DFT results

r2SCAN+rVV10 predicts that the reaction aniline → NHPh* + H* (by N-H scission, opening one of the surface's Si-O bonds) on alpha-cristobalite SiO2(101) with a surface Cl concentration of 4.9 atoms nm⁻² (1.63 nm² periodic slab model) has a Bader charge on the reacting O atom in the transition state of -1.57 e, a Bader charge on the reacting Si atom in the transition state of 3.24 e, a Bader charge on the reacting N atom in the transition state of -1.48 e and a Bader charge on the reacting H atom in the transition state of 0.56 e.
r2SCAN+rVV10 predicts that the reaction Mo(MeCp)(CO)2(NO) → Mo(MeCp)(CO)(NO)* + CO (Mo(MeCp)(CO)2(NO) = dicarbonyl(methylcyclopentadienyl)(nitrosyl)molybdenum) at a full inhibitor layer of bis(dimethylamino)dimethylsilane (bound by SiMe2(NMe2)2 + H* → SiC4H12N* + C2H7N; 1.8 per nm²), less one molecule per cell, on amorphous Al2O3 surface with an OH density of 7.2 nm⁻² (1.11 nm² periodic slab model) (remark: an unconfirmed saddle; one patch of a glass that a learned potential made; the slab has a lower form) has a Bader charge on the reacting O atom in the transition state of -1.36 e, a Bader charge on the reacting Mo atom in the transition state of 1.70 e and a Bader charge on the reacting C atom in the transition state of 1.11 e.
r2SCAN+rVV10 gives the reaction O-H* + Hf(MeCp)2Me2 → O-Hf(MeCp)2Me* + CH4 (Hf(MeCp)2Me2 = dimethylbis(methylcyclopentadienyl)hafnium) at a full inhibitor layer of acetic acid (bound by AcOH + OH* → C2H3O2* + H2O; 6.7 per nm²), less one molecule per cell, on amorphous HfO2 surface with an OH density of 6.7 nm⁻² (1.19 nm² periodic slab model) (remark: a surface atom is drawn up, over an unknown barrier; an unconfirmed saddle; one patch of a glass that a learned potential made) a Bader charge on the reacting O atom in the transition state of -1.29 e, a Bader charge on the reacting H atom in the transition state of 0.47 e, a Bader charge on the reacting Hf atom in the transition state of 2.24 e and a Bader charge on the reacting C atom in the transition state of -0.45 e.